DFT results

Compound, Case, Functional, Lowest CO ligand spin population (Hirshfeld), Maximum Hirshfeld spin on an individual carbonyl ligand
gaseous Mn(OH)(CO)3⁻, "doublet, anion of: tricarbonyl(hydroxo)manganese", ωB97X-D3(BJ), -0.04, 0.06
gaseous Mo(C2H4)(CO)4⁻, "doublet, anion of: tetracarbonyl(ethylene)molybdenum", ωB97X-D3(BJ), -0.03, 0.23